Calculated properties

* rhombohedral Y4S (space group R-3m): r2SCAN+SOC formation energy -0.88 eV atom⁻¹